formula  space group  method  result
Co$_{2}$Fe$_{3}$Ti$_{4}$  #164  DFT-r2SCAN  Co local moment 1.48 Bohr magnetons
BaCa$_{2}$MgRh  #123  DFT-r2SCAN  Ba local moment 0.15 Bohr magnetons; Rh local moment 0.08 Bohr magnetons
AgNiTe$_{2}$  #166  DFT-r2SCAN  Ni local moment 0.49 Bohr magnetons
NiO$_{4}$VZn  #74  r2SCAN+U  Ni local moment 1.66 Bohr magnetons; V local moment 0.85 Bohr magnetons